formula & system & functional & remark & trap energy E$_T$ − E$_V$ for the +2/+1 transition, referenced to the Si valence band [eV] \\
\hline
an O vacancy near the interface of SiO2 on Si(001) (model 3) & 0.4 Å into the amorphous SiO2 from interface 1 & hybrid DFT (HSE06) & one site in one model; a metastable level; this method missed its lab check & 0.27 \\